When Ti4Pd5 (P6_3/mcm) is calculated with r²SCAN, the shortest Ti–Pd distance is 2.57 Å, the distance between nearest palladium atoms is 2.71 Å and the distance between nearest titanium atoms is 2.71 Å.
We ran r²SCAN on SrTi(PO4)2 (C2/m) and found that its elastic constant C44 is 60.6 GPa, its elastic constant C55 is 43.6 GPa, its elastic constant C66 is 58.6 GPa, its elastic constant C15 is -18.6 GPa, its elastic constant C25 is -22.3 GPa and its elastic constant C35 is -9.6 GPa.